Computed values

compound; system; functional; remark; ¹⁷O NMR quadrupolar coupling parameter C_Q [MHz]
am-InGaZnO4; "O atom (bonded to 1 Ga and 3 Zn; 2.73 Å from the defect) at an O vacancy holding one H (charge -1; as H on metal; the missing O was bonded to 2 In and 2 Zn; nearest metals In at 2.0 Å, Zn at 2.0 Å, In at 2.5 Å, Zn at 2.8 Å and Ga at 3.6 Å)"; LAK on r2SCAN geometries; "such values missed their lab check; a learned potential made the glass; it may ionize in a larger cell; metals trap two of the electrons, and in HSE06 such forms are almost never as stable as charge +1"; 3.42